crystal; space group; functional; normalized volume derivative of the magnetic moment, (V/M)(dM/dV); bulk modulus of elasticity [GPa]; lab value
LaCo₆As₄; P-6m2; DFT-r2SCAN; 3.68; 107; -
Nb₆FePt; Pm-3; DFT-r2SCAN; 1.41; 196; -
ordered Sr₀.₅Ca₁.₅Ni; C2/m; r2SCAN+rVV10; 2.00; 20.8; -
Ag₅Co₃F₁₂; P-62m; r2SCAN+U; 0.00; 66.7; -
Fe2CoPt; P4/mmm; DFT-r2SCAN; 0.41; 205; -
Hf₂ZrTaCo₈; R3m; DFT-r2SCAN; 1.56; 191; -
SrRhAsF; P4/nmm; DFT-r2SCAN; 7.82; 72.6; -
MoCo₂Zn₂; Cmmm; DFT-r2SCAN; 1.73; 127; -
CoNi5Zn4; P4/mmm; DFT-r2SCAN; 0.55; 177; -
Fe₅Rh; C2/m; DFT-r2SCAN; 0.49; 188; -
Cr₄GeAsN₂; P-6m2; DFT-r2SCAN; 1.09; 157; -
Y₈NiAg₂; C2/m; DFT-r2SCAN; 0.51; 52.7; -
Hf₂Co₂Ni₅; C2/m; DFT-r2SCAN; 1.35; 197; -
Mg₂Co₃P; R-3m; DFT-r2SCAN; 1.22; 146; -
V₆CrNi; Cmmm; DFT-r2SCAN; 34.0; 198; -
YBCO (Ba2YCu3O7); -; DFT-r2SCAN; 0.66; 121; bulk modulus 70.8 GPa (295 K, bulk YBCO with microcracks)
LiBa2OsO6; Fm-3m; DFT-r2SCAN; 0.20; 94.7; -
La5Y2Mg; Fmm2; DFT-r2SCAN; 8.11; 27.7; -
YbP₅; P2₁/m; DFT-r2SCAN; 1.22; 45.6; -
Sc₃CoIr₂; P-3m1; DFT-r2SCAN; 1.39; 150; -
Mo₃MnB₄; Pmm2; DFT-r2SCAN; 1.68; 289; -
MnRh₃Ga₂; P-3m1; DFT-r2SCAN; 0.31; 202; -
Zr2Co3Ga4; Fmmm; DFT-r2SCAN; 7.13; 128; -
MgNi₂O₄; Cmcm; r2SCAN+U; 1.19; 191; -
Y₄Mg₃Cu; P4/mmm; DFT-r2SCAN; 0.74; 48.0; -
Co₂RuAl₃; P4/mmm; DFT-r2SCAN; 6.24; 182; -
CrZn₂Ga; P4/mmm; DFT-r2SCAN; 0.82; 96.8; -
Zr₂Fe₂Zn; Immm; DFT-r2SCAN; 1.63; 117; -
FePt₁₂Al₃; P4/mmm; DFT-r2SCAN; 0.25; 248; -
CrSiAsO; Pmc2₁; DFT-r2SCAN; 0.55; 90.3; -
TaV₂Ga; P4/mmm; DFT-r2SCAN; 2.18; 142; -
Sc9Hf2Zr; P4/mmm; DFT-r2SCAN; 0.74; 63.6; -